Calculated properties

We ran DD-RSH-CAM on a sulfur atom occupying a bromine lattice site (S_Br) in Cs3Cl2Br (space group P-3m1, No. 164) (1 in every 4 substituted) and found that its computed HOMO-LUMO gap is 4.164 eV, its M_tot per cell is 1 μB and its largest single-site spin moment (m_max) is 0.526 μB.